Computed values

| Crystal | System | Functional | Remark | O 1s binding energy shift in the initial-state approximation, relative to the O mean in the pristine film [eV] | O 1s binding energy shift in the initial-state approximation, relative to the same atom without the defect [eV] |
|---|---|---|---|---|---|
| amorphous In-Ga mixed oxide with a molar In-to-Ga ratio of 1:2 | O atom (bonded to 1 In and 3 Ga; 3.13 Å from the defect) at an O vacancy holding one H (charge +1; as H on metal; the missing O was bonded to 3 Ga; nearest metals Ga at 1.9 Å, Ga at 2.3 Å, Ga at 2.7 Å, Ga at 2.9 Å and Ga at 2.9 Å) | r²SCAN | not checked against measurements; a learned potential made the glass; without the cell's charged background, about 0.2 eV higher per unit of positive charge; with the core hole its sign may differ | 0.54 | -0.19 |
| amorphous In-Zn oxide (In:Zn = 5:1) | O atom (bonded to 3 In; 2.81 Å from the defect) at interstitial H (charge -1; as H on metal; nearest metals Zn at 1.7 Å, In at 2.0 Å, Zn at 2.5 Å, Zn at 3.2 Å and In at 3.3 Å) | r²SCAN | not checked against measurements; a learned potential made the glass; usually not the lowest form at this charge; without the cell's charged background, about 0.2 eV higher per unit of positive charge; with the core hole its sign may differ | -0.31 | -0.12 |
| amorphous Ga2O3 | O atom (bonded to 3 Ga; 3.36 Å from the defect) at an O vacancy (charge +2; the missing O was bonded to 3 Ga; nearest metals Ga at 1.6 Å, Ga at 2.0 Å, Ga at 2.1 Å, Ga at 3.6 Å and Ga at 3.6 Å) | r²SCAN | not checked against measurements; a learned potential made the glass; includes a lasting rearrangement of the glass; without the cell's charged background, about 0.2 eV higher per unit of positive charge; with the core hole its sign may differ | 0.84 | -0.02 |
| amorphous Ga-Zn mixed oxide with a molar Ga-to-Zn ratio of 1:1 | O atom (bonded to 3 Ga; 3.76 Å from the defect) at an O vacancy holding one H (charge +1; as H on metal; the missing O was bonded to 1 Ga and 2 Zn; nearest metals Zn at 2.0 Å, Ga at 2.1 Å, Zn at 2.3 Å, Ga at 2.9 Å and Ga at 3.2 Å) | r²SCAN | not checked against measurements; a learned potential made the glass; without the cell's charged background, about 0.2 eV higher per unit of positive charge; with the core hole its sign may differ | -0.26 | -0.04 |